First-principles data

With r2SCAN+rVV10, we obtain for TiLi4CO6 [C2, monoclinic] (remark: doubtful) an electron effective mass of 8.16 m₀.

With SCAN, we obtain for a sheet of tungsten ditelluride (uniaxial Δa/a_0 = +3%, with a the shortest lattice vector) an electron effective mass of 0.26 m₀.

Calculations on Sn2CaBaO6 [P4mm, tetragonal] with PBE yield an electron effective mass of 0.17 m₀.

Calculations on ZnCd2Se3 [I-4m2, tetragonal] (under biaxial strain of +1% in the (001) plane) with r²SCAN yield an electron effective mass of 0.10 m₀.